Calculated properties

| Formula | Space group | System | Functional | Remark | E$_{vac}$ − E$_{CBM}$ [eV] |
|---|---|---|---|---|---|
| Rb4NiO4 | C2/m | (010) surface, 6.3 Å film | HISS | doubtful: this k-mesh is coarse for a metal | 0.4 |
| monoclinic ordered Ga$_{0.75}$Al$_{0.25}$N | Cm | (0 1 0) surface plane, 4.7 Å film | LDA | - | 4.4 |
| monoclinic ordered MoS$_{1.5}$Te$_{0.5}$ | P2/m | sheet, 1 layer | r2SCAN+D3(BJ)+SOC | doubtful | 4.6 |
| GeHfO3 | R3m | (11-20) surface, 8.6 Å film | HSE06 | - | 2.3 |
| Y2CF2 | - | (11-20) film, about 7 Å thick (on the ordered crystal's own axes) | N12 | - | 1.5 |
| tetragonal PdRb$_{2}$Br$_{4}$Cl$_{2}$ | I4/mmm | (1 0 1) surface plane, 17.6 Å film | PBEsol | - | 5.5 |
| monoclinic TeO$_{3}$ | C2/m | sheet, 2 layers | optB88-vdW | - | 6.7 |
| monoclinic ordered In$_{0.4}$Al$_{0.6}$P | C2 | (1 0 0) surface plane, 17.8 Å film | HSE06 | - | 3.3 |
| Hf2S3Se | Pm | sheet, 1 layer | HSE06+D3 | - | 4.9 |
| Ag2SiSe3 | Cmc21 | (100) surface, 12.0 Å film | LAK | - | 3.8 |
| SbAsO3 | - | neutral As-on-Sb antisite in a sheet, 30-atom cell | HSE06 | doubtful | 1.4 |
| AlPS4 | C2/m | sheet, 2 layers | HSE06+D3 | - | 3.6 |
| monoclinic TlBeBr$_{3}$ | C2/m | (0 0 1) surface plane, 21.7 Å film | GAM | - | 2.8 |
| orthorhombic CuRbO$_{2}$ | Cmcm | (1 0 0) surface plane, 7.3 Å film | r2SCAN | - | 3.3 |
| ordered W$_{0.5}$Mo$_{0.5}$SSe | - | sheet | PBEsol | doubtful | 4.3 |
| monoclinic WCaBa$_{2}$O$_{6}$ | C2/m | (0 1 0) surface plane, 11.8 Å film | PBEsol | - | 2.4 |
| trigonal ordered LiBa$_{0.5}$Ca$_{0.5}$P | P$\bar{3}$m1 | (11$\bar{2}$0) surface plane, 6.6 Å film | sX-LDA | - | 2.7 |
| ReMoTaS$_{6}$ | - | neutral antisite molybdenum on the sulfur sublattice (MoS) (next to 1 Re and 2 Ta) in a sheet, 27-atom cell | LDA | doubtful | 5.0 |
| In$_{4}$NP$_{3}$ | - | (11-20) film, about 10 Å thick, with Sb for the outermost P | r2SCAN | - | 4.2 |
| monoclinic Pb$_{7}$Se$_{6}$Te | C2/m | (0 0 1) surface plane, 9.6 Å film | PBEsol | - | 3.6 |
| In2Ga3P4As | Cm | (010) surface, 6.0 Å film | LDA | - | 5.0 |
| rhombohedral Bi$_{2}$Se$_{3}$ | R$\bar{3}$c | (0001) surface plane, 9.7 Å film | MS-PBEl | - | 3.8 |
| YAlCO | R-3m | (11-20) surface, 5.2 Å film | HSE06 | - | 2.6 |
| RaPo3 | P4/mbm | (100) surface, 8.2 Å film | PBEsol | - | 4.0 |